First-principles data

## InAl2Sb3 (indium aluminum antimonide) [P3m1, no. 156]
PET-MAD-S 1.6 (machine-learned potential) results
elastic modulus C44: 20.48 GPa

## ScGe2SbTe5 [P3m1, no. 156], biaxially strained by -1.2% in the (0001) plane
rev-vdW-DF2 results
directionally averaged hole effective mass (harmonic mean): 0.129 m_0
strain energy per atom: 2.285 meV/atom
average in-plane stress (tensile positive): -1.027 GPa

## Fe-Ni-Ag-Al compound FeNi3AgAl3 [P4mm, no. 99]
DFT (PBE) results
density: 6.955 g/cm3
average nearest-neighbour interatomic distance: 2.494 Å
cell parameter a: 2.882 Å
cell length c: 12.09 Å
average distance from the Ag site to its 14 nearest neighbors: 2.836 Å

## Ti4CN3 [R-3m, no. 166], biaxially strained by +3% in the (0001) plane
DFT (PBEsol) results
out-of-plane strain normal to (0001): -1.863 %

## Ca2Li2AsSb [P4mm, no. 99]
PET-OMat-S (machine-learned potential) results
frequency of the lowest Γ-point optical mode (negative values denote imaginary frequencies): -147.4 cm-1

## K2CuBiBr6 (potassium copper bismuth bromide) [Fm-3m, no. 225], at 1 gigapascals
DFT (PBE) results
volume: 32.6 Å^3/atom

## WReSe3Te [P3m1]
LDA+SOC results
near-Fermi-level density of states (DOS, window half-width ≈ 0.2 eV): 0.410 states/eV per atom

## Li2CoMn3O8 [R-3m], +1% uniaxial strain along [11-20]
DFT (PBE) results
cell parameter a: 5.737 Å
cell length c: 14.11 Å
density: 4.499 g/cm3
average nearest-neighbour interatomic distance: 1.930 Å
shortest center-to-vertex distance in the O coordination polyhedron: 1.922 Å
first-shell O bond distance (max.): 1.959 Å